First-principles data

Task: estimate the DFT-r2SCAN result for wurtzite GaN with Mg on 16.7% of the cation sites and Ti on 16.7% of the cation sites (stress-free, one quasi-random Ga32Mg8Ti8N48 cell, single domain) (remark: the same calculation in r2SCAN+rVV10 missed its lab check).
Answer: piezoelectric strain coefficient d33 5.4 pm/V, piezoelectric strain coefficient d31 -2.3 pm/V, piezoelectric strain coefficient d15 -2.6 pm/V and d33,f piezo coefficient of a clamped thin film (c-axis direction) 3.71 pm/V

Q: What does r²SCAN+rVV10 with HSE06 band edges give for the chromium interstitial in h-BN (remark: a lower state may be missing)?
A: The maximum stable charge state is 2 e and the lowest value of q among the stable charge states is -1 e.

Q: What does r²SCAN+rVV10 give for a free-standing (101) film of 8 cation layers cut from polar orthorhombic (Pca21) Hf0.5Zr0.5O2 (polar axis c, Hf and Zr in alternate planes, with 1 × (NH2⁻ added on the positive face and H⁺ added on the negative face) per 37 Å² cell) (remark: not checked against measurements)?
A: The cation sublattice layer spacing L7–L8 (L1 at the positive face of the polarization P) is 1.630 Å.

Task: estimate the ωB97X-D3(BJ) result for GaF₃ + AlI₃ → GaF₂I + AlFI₂ (gas-phase ligand exchange).
Answer: newly formed Ga–I bond distance in product 1 2.41 Å, Mayer bond index for the Ga-I bond formed in the first product 1.22, q_Hirshfeld(Ga) in product 1 0.63 e, r_Al–F (new bond in product 2) 1.64 Å, Mayer bond index for the Al-F bond formed in the second product 1.14 and Hirshfeld atomic charge of Al in the second reaction product 0.50 e

Task: estimate the B2GP-PLYP-D3(BJ)//ωB97X-D3(BJ) result for the gas-phase dissociative ionization e⁻ + SnCl2(NMe3) → SnCl(NMe3) + Cl⁺ + 2 e⁻ (remark: not checked against measurements).
Answer: thermochemical threshold at 0 K 17.03 eV

Task: estimate the DFT-r2SCAN result for Heusler MgNi₂In (remark: not checked against measurements).
Answer: spin-summed Fermi surface area 40.4 Å⁻², average carrier speed at the Fermi level 6.76 ×10⁵ m/s and DOS at E_F 0.558 states/(eV atom)

Q: What does r²SCAN+rVV10 give for a slab model of the orthorhombic Pca21 HfO₂ (111) surface (free-standing, 3 cation layers) (polar axis c, 1×2 cell, with 1 × (O²⁻ added on the positive face and O²⁻ taken off on the negative face) per 90 Å² cell) (remark: not checked against measurements)?
A: The surface stress f along the 7.11 Å cell axis (f > 0 for tension) is 5.72 N/m, the surface stress perpendicular to the 7.11 Å cell edge (tensile positive) is 3.37 N/m and the surface shear stress magnitude along the 7.11 Å cell vector is 0.61 N/m.

Q: What does PBEsol on HSE06 geometries give for interstitial Fe in beta-Si3N4 (P63/m) (charge -2, spin 1, about Cs symmetry, nucleus: Si with 4 N at 1.71 to 1.74 Å, 3.69 Å from the atom with the most spin, mean of 2 alike)?
A: The spin-up minus spin-down electron count in the atom's Voronoi cell is 0.002 electrons.

Q: What does DFT-r2SCAN give for an O atom (bonded to 1 In and 2 Ga; 3.13 Å from the defect) at an O vacancy holding one H (charge +1; as H on metal; the missing O was bonded to 3 In and 1 Ga; nearest metals In at 1.9 Å, In at 2.5 Å, In at 2.6 Å, Ga at 2.7 Å and Zn at 3.0 Å) in amorphous In-Ga-Zn-O (In:Ga:Zn = 1:2:1) (remark: such values missed their lab check; a learned potential made the glass; includes a lasting rearrangement of the glass)?
A: The ¹⁷O C_Q is 5.29 MHz and the asymmetry parameter of the nuclear quadrupole interaction is 0.28.

Q: What does r²SCAN+rVV10 give for a surface Ir atom (bonded to 9 Ir, and to C of the adsorbate; 1.2 Å below the adsorbate-free surface's top heavy atom) beside intact adsorbed hexafluoroacetylacetone (enol) on Ir(111), with a quarter layer of O in fcc hollows (2×2) (coverage 0.98 per nm²) (remark: a bond of the surface opens)?
A: The length of the shortest iridium–iridium bond is 2.67 Å, the maximum Ir–Ir bond length is 2.78 Å and the r(Ir_surf–C_ads) is 2.15 Å.

Task: estimate the HSE06 (partly with r²SCAN force constants) + T-matrix and Boltzmann transport result for fluorine on the arsenic site in zinc-blende BAs (neutral, F relaxed off the site, 1e20 defects/cm³) (remark: the same calculation in r2SCAN missed its lab check; from a small supercell, whose images affect the defect strongly).
Answer: κ_ph at T = 200 K 135 W m-1 K-1, κ_ph at T = 400 K 83.6 W m-1 K-1 and κ_ph at T = 600 K 67.7 W m-1 K-1

Task: estimate the a collision-limit estimate on PBE0-D3(BJ) result for the gas-phase reaction Zr(OMe)4(py) → Zr(OMe)4 + pyridine (py: pyridine) (remark: not checked against measurements).
Answer: log10 k_∞ (s⁻¹), upper bound, 200 °C 11.9 and log10 k_∞ (s⁻¹), upper bound, 300 °C 13.0

Q: What does B2GP-PLYP-D3(BJ)//ωB97X-D3(BJ) give for the gas-phase dissociation Ga(tBu) → Ga + tBu (remark: not checked against measurements)?
A: The D_0 is 2.20 eV.

Q: What does DFT (LDA) give for anatase TiO2 with 1 Ba for Ti and 2 Ta for Ti in 8 formula units (lowest arrangement found, stress-free, space group P2, the ideal anatase cell's axes a ≤ b, single domain at 0 K and fixed strain) (remark: the same calculation in r2SCAN+rVV10 missed its lab check)?
A: The mean static relative permittivity is 30.8, the static dielectric tensor component ε_aa is 35.5, the static permittivity ε_b is 35.5 and the static relative permittivity along the c axis is 21.5.

Task: estimate the r²SCAN on rescaled RPBE geometries result for vacancy-trapped oxygen in Co (No. 194) (ferromagnetic) (remark: not checked against measurements; this functional tends to overestimate metals' moments).
Answer: base-10 logarithm of the number of vacancies per host atom needed to bind half of the oxygen atoms at 100 °C -15.9, base-10 logarithm of the number of vacancies per host atom needed to bind half of the oxygen atoms at 400 °C -9.3 and base-10 logarithm of the number of vacancies per host atom needed to bind half of the oxygen atoms at 800 °C -6.2

Task: estimate the DFT-r2SCAN result for an In atom (neighbours O at 2.07, 2.07, 2.10, 2.13 and 2.30 Å; nearest metal Zn at 2.82 Å; 2.6 Å from the defect) at an O vacancy holding one H (charge 0; as H on metal; the missing O was bonded to 2 In, 1 Ga and 1 Zn; nearest metals Zn at 2.0 Å, Ga at 2.2 Å, In at 2.6 Å, In at 2.9 Å and Ga at 3.2 Å) in a-InGaZnO₄ at a low density of 4.75 g/cm³ (remark: a learned potential made the glass; this form is never the stable one in HSE06).
Answer: N_s↑ − N_s↓ in the atom's PAW sphere 0.011 electrons, p component of the local spin magnetization in the PAW sphere 0.006 electrons and net spin of d character in the atom's projector augmented-wave sphere 0.000 electrons

Q: What does DFT (LDA) give for monoclinic P21/c ZrO₂ doped with 6.25% C on the cation sites (stress-free, one quasi-random Zr30C2O64 cell)?
A: The tr(ε^S)/3 (static, relative) is 18.1, the smallest principal component of the clamped static dielectric tensor is 15.9, the middle principal static relative permittivity at fixed strain is 18.9 and the largest principal static dielectric constant at fixed strain is 19.6.

Task: estimate the ωB97M(2)//PBE0-D3(BJ) result for the gas-phase reaction TiF4(thf) → TiF4 + THF (thf: tetrahydrofuran) (remark: not checked against measurements).
Answer: bond dissociation energy at 298 K (as an enthalpy) 71.1 kJ/mol

Task: estimate the HSE06-D3(BJ)//r²SCAN+rVV10 result for the reaction [C2H3O2]* + Hf(MeCp)2Me2 → Me* + [C2H3O2]Hf(MeCp)2Me (Hf(MeCp)2Me2 = dimethylbis(methylcyclopentadienyl)hafnium) at a full inhibitor layer of acetic acid (bound by AcOH + OH* → C2H3O2* + H2O; 3.4 per nm²), less one molecule per cell, on amorphous SiO₂ with 4.1 OH/nm² (1.45 nm² cell) (remark: not checked against measurements; one patch of a glass that a learned potential made; the slab has a lower form).
Answer: reaction energy with the products still adsorbed, referenced to the separated reactants -1.78 eV and reaction energy from the separated reactants to the separated products -0.64 eV

Q: What does DFT-HSE06 give for H interstitial in amorphous In-Ga-Zn-O (In:Ga:Zn = 2:1:2) (mean over 6 sites with 2 In + 1 Zn around the hydroxyl's O) (remark: a learned potential made the glass; not checked against measurements)?
A: The lowest single-hop oxygen-to-oxygen proton migration barrier, charge +1 is 0.85 eV.

Q: What does DD-r²SCAN give for silver on the gallium site in β-Ga₂O₃ (on the Ga site with 6 O neighbours at a mean 2.00 Å, net spin 1 μB at charge -1 and 0 μB at charge -2) (remark: the host also self-traps holes; from an extrapolated curve; such barriers missed their lab check, and real ones can be far lower)?
A: The classical barrier for hole capture at charge state -2 (configuration-coordinate diagram) is 2.03 eV.

Task: estimate the ωB97M-V/C-PCM//B3LYP-D4 with no outer waters and a literature proton hydration energy result for the aqueous equilibrium C4H7NO4 ⇌ C4H6NO4⁻ + H⁺ (ligand, in any protonation state: L-aspartate) (remark: the same calculation in ωB97M-V/SMD missed its lab check).
Answer: −log K_a at 25 °C 6.8

Q: What does DFT-HSE06 give for oxygen vacancy with incorporated hydrogen near the interface between amorphous Al₂O₃ and the amorphous InGaZn₄O₇ beneath it (0.1 Å into the amorphous Al2O3 from interface 1) (remark: one site in one model; the passivant doesn't stay bonded at the defect)?
A: The integrated spin density in charge state +3 is 0.00 μB, the d_min of the H atom (bond to O, q = +3) is 1.004 Å and the IAO charge of the H atom, charge state +3 is 0.36 e.

Q: What does ωB97X-D3(BJ) give for gaseous GeHCl2⁺ (singlet, cation of: dichlorogermyl radical)?
A: The Hirshfeld charge on Ge is 0.74 e, the Hirshfeld charge on H is 0.07 e and the Hirshfeld charge q(Cl) per atom is 0.10 e.

Task: estimate the r²SCAN+rVV10 result for an orthorhombic (Pca2_1) Hf₀.₅Zr₀.₅O₂(001) ferroelectric capacitor with W(110) electrodes at zero bias (8 cation planes thick, ordered alloy, bcc W strained to fit the film, abrupt single-domain model, polarization counted from cubic fluorite, with 1/2 F added for each outermost cation at its top interface, polarized away from the top interface, planes counted from the interface that the polarization points away from) (remark: not checked against measurements).
Answer: layer-projected DOS at the Fermi energy, cation layer 1 0.054 per eV per cation, layer-projected DOS at the Fermi energy, cation layer 2 0.0026 per eV per cation, layer-projected DOS at the Fermi energy, cation layer 3 0.00018 per eV per cation, layer-projected DOS at the Fermi energy, cation layer 4 1.5e-05 per eV per cation, layer-projected DOS at the Fermi energy, cation layer 5 4.9e-05 per eV per cation and layer-projected DOS at the Fermi energy, cation layer 6 0.00057 per eV per cation

Task: estimate the r²SCAN+rVV10//rev-vdW-DF2 result for Mo(N(CH3)2)4 adsorbed on Mo(110) precovered with 9.1 NH per nm² (1.75 nm² cell) (remark: the same calculation in rev-vdW-DF2 missed its lab check on clean surfaces; the layer rearranges into a higher form than its reference, and a lower one may exist; an adsorbed state may be short-lived).
Answer: change in E_ads with respect to the pristine surface (positive = less strongly bound) 2.61 eV

Task: estimate the HSE06 on r²SCAN geometries result for interstitial H (charge 0; as H on metal; nearest metals In at 2.0 Å, In at 2.1 Å, Zn at 3.1 Å, In at 3.2 Å and In at 3.5 Å) in amorphous indium-zinc oxide (5:1 In:Zn) (remark: not checked against measurements; a learned potential made the glass; the structure isn't a minimum in HSE06; this form is never the stable one in HSE06).
Answer: standard deviation of the full EPR spectrum due to In, Ga and H hyperfine splittings 51.4 mT, standard deviation σ of the entire In, Ga and H hyperfine pattern in ESR after removing the nucleus with the largest contribution 36.0 mT and normalized participation ratio of the spin density (~170-atom cell) 0.031

Q: What does HSE06 on r²SCAN+rVV10 geometries give for nonstoichiometric wurtzite-type Zn₀.₆₇Mg₀.₃₃O in which 2.08% of the oxygen positions are left empty and uncompensated (stress-free, one quasi-random Zn32Mg16O47 cell, lowest unconstrained path found for polarization reversal in 48 formula units)?
A: The calculated band-gap energy (at the transition state) is 2.48 eV.

Task: estimate the HISS + transition-state theory with r²SCAN prefactors result for interstitial H in amorphous Ga-Zn oxide (Ga:Zn = 1:1) (162-atom sample no. 7) (remark: a learned potential made the glass; the activation energy is too high, to judge by measurements).
Answer: activation energy of the defect diffusion coefficient, charge +1, 100–400 °C 1.36 eV and log10 of the diffusion pre-exponential factor D_0 in cm²/s, charge state +1, 100 to 400 °C -1.3

Q: What does r²SCAN+rVV10 give for a Si atom (in C6H18N3Si; bonded to 3 N, and to Ru of the surface) of reacted SiH(NMe2)3 (split into C6H18N3Si (on Ru) and H (on Ru)) on clean Ru(0001) surface (coverage 0.99 per nm²) (remark: other products may be lower)?
A: The shortest Si-N bond distance is 1.73 Å, the length of the longest silicon–nitrogen bond is 1.84 Å, the Si(adsorbate)-Ru(surface) bond distance is 2.36 Å and the vertical offset Δz from the highest non-H atom of the pre-adsorption surface is 2.1 Å.

Q: What does rev-vdW-DF2 give for the reaction CH2NH2* → CH2NH* + H* on Al-terminated γ-TiAl(110) (remark: this method missed its lab check)?
A: The activation energy from the adsorbed reactant is 1.03 eV.

Q: What does harmonic transition-state theory on RPBE//rev-vdW-DF2 give for the reaction CFCO* → CF* + CO* on Rh(211)?
A: The log10(k_f/s⁻¹) at 200 °C is 7.1, the log10(k_f/s⁻¹) at 300 °C is 8.3, the log10(k_f/s⁻¹) at 400 °C is 9.2 and the base-10 logarithm of the per-site reverse rate constant in s⁻¹ at 300 °C and unit coverages is -4.9.